DFT results

Q: What does DFT (PBEsol) give for an In3P2Sb(11-20) slab [P3m1] (slab thickness = 8.6 Å)?
A: The average distance from each atom to its closest neighbor is 2.575 Å, the vertical distance between the film's topmost and bottommost nuclei is 7.706 Å and the shortest nearest-neighbor distance is 2.514 Å.

Q: What does DFT (PBE) give for a Cd3Hg2SeTe4(100) slab [I-4m2] (slab thickness = 9.3 Å)?
A: The average distance from each atom to its closest neighbor is 2.768 Å, the vertical distance between the film's topmost and bottommost nuclei is 7.874 Å and the shortest nearest-neighbor distance is 2.627 Å.

Task: estimate the DFT (PBE) result for the (110) surface of Heusler TiCo2Mn [Fm-3m] (4.1 Å film) (remark: doubtful).
Answer: average distance from each atom to its closest neighbor 2.372 Å, vertical distance between the film's topmost and bottommost nuclei 2.170 Å and shortest nearest-neighbor distance 2.344 Å

Task: estimate the DFT (PBE) result for a fluorite-type nickel disilicide(111) slab (slab thickness = 18.9 Å).
Answer: average distance from each atom to its closest neighbor 2.341 Å, vertical distance between the film's topmost and bottommost nuclei 17.05 Å and shortest nearest-neighbor distance 2.315 Å